Calculated properties

F interstitial at the (10-11) CTB in hexagonal Ru in #194 was studied in RPBE on r2SCAN geometries (remark: not checked against measurements), where its segregation energy (on the lowest site in the fault, negative if bound) equals -1.248 eV. Within RPBE on r2SCAN geometries, the Al vacancy at the antiphase boundary on (110) in RhAl in Pm-3m (with a shift of 1/2[1-11], after sliding sideways from the ideal structure) (remark: not checked against measurements; the reference site may not be converged) is found to have a segregation energy (on the site nearest the fault plane, negative if bound) of 1.086 eV and a segregation energy (on the lowest site near the fault, negative if bound) of 0.455 eV. The Te vacancy at the (111) coherent twin boundary in cubic CdTe in #216 (rotation-type twin, total supercell charge 0) was studied in HSE06 on r2SCAN geometries (remark: not checked against measurements; the reference site may not be converged), where its segregation energy (on the site nearest the fault plane, negative if bound) equals 0.050 eV. Substitutional Fe on the Al site at the (11-20) prismatic stacking fault in hexagonal AlN in #186 (R = 1/2[1-101], q = 0) was studied in HSE06 on r2SCAN geometries (remark: not checked against measurements), where its segregation energy (on the site nearest the fault plane, negative if bound) equals -0.151 eV. Within PBEsol on rescaled r2SCAN geometries (VASP), Sn_P at the ISF on the (111) plane in cubic GaP in #216 (charge state -1) (remark: not checked against measurements; uncertain by about 0.005 eV from the potential step across the fault) is found to have a segregation energy (on the site nearest the fault plane, negative if bound, from the side of the polar fault on which the guest's energy is lower) of -0.035 eV. C in place of one Ni atom 1.4 Å below the Al-terminated NiAl(100) surface (C relaxes off the site) was studied in r2SCAN+rVV10 on rescaled rev-vdW-DF2 geometries (remark: the same calculation in rev-vdW-DF2 missed its lab check on pure metals; reference state: run without spin, though it may be magnetic), where its segregation energy (from the like site 4.3 Å deep, negative if this site is favored) equals -2.96 eV. Mn substituting for Zn at the I1 intrinsic stacking fault on (0001) in hexagonal ZnO in #186 (charge state 0) was studied in HSE06 on r2SCAN geometries (remark: not checked against measurements), where its segregation energy (on the site nearest the fault plane, negative if bound) equals -0.015 eV. In on Zn's site at the coherent twin boundary on (111) in ZnSe in F-43m (a rotation twin, charge +1) was studied in PBEsol on r2SCAN geometries (remark: not checked against measurements), where its segregation energy (on the site nearest the fault plane, negative if bound, from the side of the polar fault on which the guest's energy is lower) equals -0.008 eV and its segregation energy (on the lowest site near the fault, negative if bound, from the side of the polar fault on which the guest's energy is lower) equals -0.007 eV. a single Mo-for-Co substitution 0.9 Å under the mixed Co–Si termination of CoSi(100) was studied in rev-vdW-DF2 (remark: this method missed its lab check on pure metals), where its segregation energy (from the like site 4.3 Å deep, negative if this site is favored) equals -0.88 eV. Within r2SCAN, Ru_Au at the ISF on the (111) plane in cubic Au in #225 (remark: not checked against measurements) is found to have a segregation energy (on the site nearest the fault plane, negative if bound) of 0.130 eV and a segregation energy (on the lowest site near the fault, negative if bound) of 0.010 eV. Within PBEsol on r2SCAN geometries, Pb on Zr's site at the I2 stacking fault on (0001) in Zr in P63/mmc (remark: not checked against measurements) is found to have a segregation energy (on the site nearest the fault plane, negative if bound) of -0.258 eV. Within HSE06 on r2SCAN geometries (VASP), Pb on Si's site at the triple Shockley stacking fault (5,3) on (0001) in SiC in P63mc (4H polytype, Zhdanov numbers counted towards the Si face, charge 0) (remark: not checked against measurements) is found to have a segregation energy (on the site nearest the fault plane, negative if bound, from the bulk's hexagonal site) of 0.048 eV and a segregation energy (on the lowest site near the fault, negative if bound, from the bulk's hexagonal site) of -0.005 eV. the Ta(110) slab with a single Co-for-Ta substitution at 2.2 Å depth was studied in r2SCAN+rVV10 on rescaled rev-vdW-DF2 geometries (remark: the same calculation in rev-vdW-DF2 missed its lab check on pure metals; its moment differs between functionals, so its structure may too; reference state: a lower magnetic state may have been missed), where its segregation energy (from the like site 4.6 Å deep, negative if this site is favored) equals 0.08 eV. Within r2SCAN (VASP), Ge on As's site at the extrinsic stacking fault on (111) in GaAs in F-43m (charge -1) (remark: not checked against measurements; uncertain by about 0.005 eV from the potential step across the fault) is found to have a segregation energy (on the site nearest the fault plane, negative if bound, from the side of the polar fault on which the guest's energy is lower) of 0.010 eV and a segregation energy (on the lowest site near the fault, negative if bound, from the side of the polar fault on which the guest's energy is lower) of 0.008 eV. Within PBEsol on r2SCAN geometries, N interstitial at the (111) CTB in cubic Ir in #225 (remark: not checked against measurements) is found to have a segregation energy (on the lowest site in the fault, negative if bound) of -0.021 eV. Within PBEsol on r2SCAN geometries, Ge on As's site at the intrinsic stacking fault on (111) in AlAs in F-43m (charge -1) (remark: not checked against measurements) is found to have a segregation energy (on the site nearest the fault plane, negative if bound, from the side of the polar fault on which the guest's energy is lower) of 0.019 eV and a segregation energy (on the lowest site near the fault, negative if bound, from the side of the polar fault on which the guest's energy is lower) of -0.002 eV. Se_N at the (0001) extrinsic stacking fault in hexagonal GaN in #186 (charge state +1) was studied in r2SCAN (remark: not checked against measurements), where its segregation energy (on the site nearest the fault plane, negative if bound, from the side of the polar fault on which the guest's energy is lower) equals 0.129 eV and its segregation energy (on the lowest site near the fault, negative if bound, from the side of the polar fault on which the guest's energy is lower) equals -0.027 eV. Bi on Hf's site at the I2 stacking fault on (0001) in Hf in P63/mmc was studied in PBEsol on r2SCAN geometries (remark: not checked against measurements), where its segregation energy (on the site nearest the fault plane, negative if bound) equals -0.587 eV. Within HSE06 on r2SCAN geometries, the Sb vacancy at the intrinsic stacking fault on (111) in GaSb in F-43m (charge +1) (remark: not checked against measurements) is found to have a segregation energy (on the site nearest the fault plane, negative if bound, from the side of the polar fault on which the guest's energy is lower) of -0.052 eV. Within r2SCAN+rVV10 on rescaled rev-vdW-DF2 geometries, a single Ga-for-Rh substitution 0.5 Å deep in Si-terminated RhSi(011) (MnP prototype) (axis convention b < a < c, Ga relaxes away from the substitutional site) (remark: the same calculation in rev-vdW-DF2 missed its lab check on pure metals; reference state: a whole plane shifted sideways, so it may depend on the slab's size) is found to have a segregation energy (from the like site 3.3 Å deep, negative if this site is favored) of -0.53 eV. Li solute atom at an Ag lattice site, coherent TB on (111), in cubic Ag in #225 was studied in r2SCAN (remark: not checked against measurements), where its segregation energy (on the site nearest the fault plane, negative if bound) equals -0.004 eV. Within r2SCAN+rVV10 on rescaled rev-vdW-DF2 geometries, Ti substituting for one Si atom at a depth of 2.1 Å in Sc-terminated ScSi(010) (axes c < a < b, Ti relaxes off the site) (remark: the same calculation in rev-vdW-DF2 missed its lab check on pure metals; a host atom moved far off its site; reference state: run without spin, though it may be magnetic) is found to have a segregation energy (from the like site 5.4 Å deep, negative if this site is favored) of -0.27 eV. Mo substituting for Al at the unstable stacking fault for [001] slip on the (110) plane of cubic AlRu in #221 was studied in PBEsol on r2SCAN geometries (remark: not checked against measurements; the reference site may not be converged; the straight path's top, though a path that relaxes sideways is lower), where its segregation energy (on the site nearest the fault plane, negative if bound) equals 0.787 eV and its segregation energy (on the lowest site near the fault, negative if bound) equals 0.011 eV. Within rev-vdW-DF2, Zr substituting for one Co atom at a depth of 0.7 Å in Si-terminated CoSi2(111) (remark: this method missed its lab check on pure metals; the thin clean slab is slightly more stable with its upper planes slid; reference state: a host atom moved far off its site) is found to have a segregation energy (from the like site 3.8 Å deep, negative if this site is favored) of -1.09 eV. Within BEEF-vdW on rescaled rev-vdW-DF2 geometries, substitutional Sb on the Si site 3.1 Å below the Ni-terminated δ-Ni2Si(100) surface (c > a > b cell setting) (remark: the same calculation in rev-vdW-DF2 missed its lab check on pure metals) is found to have a segregation energy (from the like site 3.5 Å deep, negative if this site is favored) of 0.00 eV. Y solute atom at an W lattice site, coherent TB on (112), in cubic W in #229 was studied in r2SCAN (remark: not checked against measurements; the reference site may not be converged), where its segregation energy (on the site nearest the fault plane, negative if bound) equals -0.267 eV and its segregation energy (on the lowest site near the fault, negative if bound) equals -0.335 eV. Sn solute atom at an Rh lattice site, coherent TB on (111), in cubic Rh in #225 was studied in r2SCAN (remark: not checked against measurements), where its segregation energy (on the site nearest the fault plane, negative if bound) equals -0.043 eV and its segregation energy (on the lowest site near the fault, negative if bound) equals -0.058 eV. S_Si at the ISF on the (111) plane in cubic Si in #227 (charge state 0) was studied in HSE06 on r2SCAN geometries (VASP) (remark: not checked against measurements), where its segregation energy (on the site nearest the fault plane, negative if bound) equals -0.186 eV. Silver on a rhenium site at an I2-type (0001) stacking fault in hexagonal Re in #194 was studied in PBEsol on r2SCAN geometries (remark: not checked against measurements), where its segregation energy (on the site nearest the fault plane, negative if bound) equals 0.117 eV and its segregation energy (on the lowest site near the fault, negative if bound) equals 0.029 eV. the Pt(111) slab with a single Ni-for-Pt substitution at 2.3 Å depth was studied in RPBE on rescaled rev-vdW-DF2 geometries (remark: the same calculation in rev-vdW-DF2 missed its lab check on pure metals; magnetic, but relaxed without spin; reference state: magnetic, but relaxed without spin), where its segregation energy (from the like site 4.6 Å deep, negative if this site is favored) equals -0.03 eV. Interstitial N at the intrinsic stacking fault on (111) in Cu in Fm-3m was studied in PBEsol on r2SCAN geometries (remark: not checked against measurements), where its segregation energy (on the lowest site in the fault, negative if bound) equals -0.230 eV. Within rev-vdW-DF2, Sb in place of one Pt atom 1.0 Å below the Si-terminated PtSi(011) surface (axes b < a < c, Sb relaxes off the site) (remark: this method missed its lab check on pure metals; reference state: metastable, as a structure with a displaced host atom lies lower) is found to have a segregation energy (from the like site 4.0 Å deep, negative if this site is favored) of -2.95 eV.